Simulation summary

| compound | space group | system | experiment | method | unit-cell edge length a [angstrom] | lattice parameter b [angstrom] | lattice constant c [angstrom] | density [g/cc] | mean distance to the closest neighbouring atom [angstrom] | shortest Rb nearest-neighbour distance [angstrom] |
|---|---|---|---|---|---|---|---|---|---|---|
| monoclinic Mo1 O4 Rb2 | C2/m | +1.5% [100] uniaxial strain | unstrained Mo1 O4 Rb2 (C2/m): density = 3.85 g/cm³ | DFT (PBEsol) | 12.94 | 6.167 | 7.803 | 3.930 | 2.071 | 2.805 |